Computed values

| Crystal | Symmetry | Method | Remark | LiSrIn3P4–LiSrAl3P4 mixing energy (P-43m endmembers as reference) [meV per atom] |
|---|---|---|---|---|
| LiSrAlIn2P4 | P-42m | PET-OMat-S (machine-learned potential) | doubtful: the cell and its end members may not have kept one structure | -12.92 |